Simulation summary

bare monoclinic HfO2(-111), surface Hf atom (bonded to 6 O, and to N of the adsorbate; 0.8 Å below the adsorbate-free surface's top heavy atom) beside the adsorbed product of the step SiH(NMe2)3 → SiH(NMe2)2* + NMe2*, coverage 0.76 per nm²
functional: PBEsol ΔSCF on r2SCAN+rVV10 geometries
remark: its lab check passed, but had no case like this; the product may have lower forms; less sure for a transition metal in a compound
Hf 4f7/2 BE shift from the substrate signal: -0.23 eV